Simulation summary

Calculations on orthorhombic Sr₂Pd₃Sb₂As [Immm, No. 71] with r²SCAN yield a ρλ figure of merit along the worst transport axis of 41.0 ×10⁻¹⁶ Ω m².
With r²SCAN, we obtain for monoclinic CaCoZn [Cm, No. 8] a ρλ figure of merit along the worst transport axis of 61.9 ×10⁻¹⁶ Ω m² and a charge-current spin polarization Pj of 63 %.
Calculations on tetragonal Mg₃Au₄Ga [P4/mmm, No. 123] with r²SCAN yield a ρλ figure of merit along the worst transport axis of 11.9 ×10⁻¹⁶ Ω m².
With r²SCAN, we obtain for VMoP2 [Pmc21] a ρλ figure of merit along the worst transport axis of 45.1 ×10⁻¹⁶ Ω m².
Calculations on tetragonal Y₂AgAl [P4/mmm, No. 123] with r²SCAN yield a ρλ figure of merit along the worst transport axis of 20.4 ×10⁻¹⁶ Ω m².
Calculations on Y4Ir3Ag [R-3m] with r²SCAN yield a ρλ figure of merit along the worst transport axis of 15.2 ×10⁻¹⁶ Ω m².
With r²SCAN, we obtain for YMg4Rh5 [P4/mmm] a ρλ figure of merit along the worst transport axis of 16.1 ×10⁻¹⁶ Ω m².
With r²SCAN, we obtain for rhombohedral Sr₂Cu₁₅Zn₂ [R3̄m, No. 166] a ρλ figure of merit along the worst transport axis of 15.8 ×10⁻¹⁶ Ω m².
Calculations on monoclinic Y₃Pd₄In₂ [C2/m, No. 12] with r²SCAN yield a ρλ figure of merit along the worst transport axis of 27.7 ×10⁻¹⁶ Ω m².
With r²SCAN+rVV10, we obtain for Y4SbSe3 [I4/mmm] a ρλ figure of merit along the worst transport axis of 16.5 ×10⁻¹⁶ Ω m².
With r²SCAN, we obtain for Pt2Mo-type MoNi2 [Immm] a ρλ figure of merit along the worst transport axis of 12.9 ×10⁻¹⁶ Ω m².
Calculations on orthorhombic Ta₂Ni₃B₂ [Cmmm, No. 65] with r²SCAN yield a ρλ figure of merit along the worst transport axis of 44.4 ×10⁻¹⁶ Ω m².
With r²SCAN, we obtain for triclinic Pd₃PtIn [P1̄, No. 2] a ρλ figure of merit along the worst transport axis of 16.7 ×10⁻¹⁶ Ω m².
Calculations on LaPt2Zn5 [Immm] with r²SCAN yield a ρλ figure of merit along the worst transport axis of 19.5 ×10⁻¹⁶ Ω m².
Calculations on tetragonal Sr₂Pd₄Sn₃As [P4̄m2, No. 115] with r²SCAN yield a ρλ figure of merit along the worst transport axis of 49.6 ×10⁻¹⁶ Ω m².
Calculations on trigonal Au₂ZnGa₂ [P3̄m1, No. 164] with r²SCAN yield a ρλ figure of merit along the worst transport axis of 14.4 ×10⁻¹⁶ Ω m².
With r²SCAN, we obtain for HfMn2Si2 [I4/mmm] a ρλ figure of merit along the worst transport axis of 16.8 ×10⁻¹⁶ Ω m² and a charge-current spin polarization Pj of 46 %.
Calculations on EuYbPd2Pb4 [Amm2] with r²SCAN yield a ρλ figure of merit along the worst transport axis of 22.5 ×10⁻¹⁶ Ω m².
Calculations on orthorhombic Hf₃GeC [Cmcm, No. 63] with r²SCAN yield a ρλ figure of merit along the worst transport axis of 23.5 ×10⁻¹⁶ Ω m².
With r²SCAN, we obtain for Zn6GaAl5 [Cmmm] a ρλ figure of merit along the worst transport axis of 7.76 ×10⁻¹⁶ Ω m².
With r²SCAN, we obtain for tetragonal Ce₂CoGa₉Ge₂ [P4/nmm, No. 129] a ρλ figure of merit along the worst transport axis of 69.2 ×10⁻¹⁶ Ω m².
Calculations on orthorhombic CuAu₅Ga₂ [Pbam, No. 55] with r²SCAN yield a ρλ figure of merit along the worst transport axis of 20.9 ×10⁻¹⁶ Ω m².
Calculations on orthorhombic BaPt₅Ge₃ [Cmcm, No. 63] with r²SCAN yield a ρλ figure of merit along the worst transport axis of 40.2 ×10⁻¹⁶ Ω m².
With r²SCAN, we obtain for tetragonal Mn₆FeSnN₂ [P4/mmm, No. 123] a ρλ figure of merit along the worst transport axis of 23.3 ×10⁻¹⁶ Ω m² and a charge-current spin polarization Pj of 34 %.